Computed values

Compound & Symmetry & Method & V/N [A^3/atom] \\
\hline
Al$_{3}$Ga$_{3}$As$_{5}$Sb & P3m1 & GFN1-xTB (tight binding) & 23.5 \\